Computed values

Fe4Li5Si6O20 (space group P1, triclinic) | the RPA on the spins' coupling (on r2SCAN+U's orbitals) | RPA energy gain of ferromagnetic over antiparallel alignment: -6 meV per magnetic atom
FeO (space group C2/c) | the RPA on the spins' coupling (on r2SCAN+U's orbitals) | RPA energy gain of ferromagnetic over antiparallel alignment: -22 meV per magnetic atom
Fe2Sr3O5 (space group Immm, orthorhombic) | the RPA on the spins' coupling (on r2SCAN+U's orbitals) | RPA energy gain of ferromagnetic over antiparallel alignment: -109 meV per magnetic atom
Ti2Fe2O7 (space group C2/m, monoclinic) | the RPA on the spins' coupling (on r2SCAN+U's orbitals) | RPA energy gain of ferromagnetic over antiparallel alignment: -45 meV per magnetic atom
Sc2V4O9 (space group P-3c1) | the RPA on the spins' coupling (on r2SCAN+U's orbitals) | RPA energy gain of ferromagnetic over antiparallel alignment: -15 meV per magnetic atom
WMn3O6 (space group R-3, rhombohedral) | the RPA on the spins' coupling (on r2SCAN+U's orbitals) | RPA energy gain of ferromagnetic over antiparallel alignment: -14 meV per magnetic atom
V3SrO7 (space group Pmmn, orthorhombic) | the RPA on the spins' coupling (on r2SCAN+U's orbitals) | RPA energy gain of ferromagnetic over antiparallel alignment: -9 meV per magnetic atom
hollandite-type MnO2, u: 2.0 | the RPA on the spins' coupling (on r2SCAN+U's orbitals) | RPA energy gain of ferromagnetic over antiparallel alignment: -37 meV per magnetic atom | superexchange interaction via one bridging anion in the random-phase approximation: -9.3 meV